Simulation summary

Task: estimate the r2SCAN+rVV10 result for MgPd₂ in #63.
Answer: bulk modulus B_0 133 GPa

Task: estimate the r2SCAN+rVV10 result for Al₂SiTe in #122.
Answer: bulk modulus B_0 60 GPa

Q: What does DFT (r2SCAN) give for HfZr₃C₂ in #166?
A: The bulk modulus B_0 is 138 GPa.

Q: What does DFT (r2SCAN) give for NaAg4Ga2 in I4/mmm?
A: The bulk modulus B_0 is 72 GPa.

Task: estimate the DFT (r2SCAN) result for KNa₂AgO₂ in #58.
Answer: bulk modulus B_0 37 GPa

Q: What does DFT (r2SCAN) give for La₆ZnSi₂ in #189?
A: The bulk modulus B_0 is 49 GPa.

Q: What does r2SCAN+rVV10 give for HgPt2Te3 in P-3m1?
A: The bulk modulus B_0 is 60 GPa.

Task: estimate the DFT (r2SCAN) result for MgGe(PO₄)₂ in #12.
Answer: bulk modulus B_0 101 GPa

Q: What does DFT (r2SCAN) give for Nb₄GaGeC₂ in #187?
A: The bulk modulus B_0 is 195 GPa.

Task: estimate the DFT (r2SCAN) result for Ca₃AlGe₃ in #44.
Answer: bulk modulus B_0 52 GPa

Task: estimate the DFT (r2SCAN) result for Sc₄RuAl₃ in #123.
Answer: bulk modulus B_0 95 GPa

Task: estimate the DFT (r2SCAN) result for CdAl₄As₄Se in #160.
Answer: bulk modulus B_0 70 GPa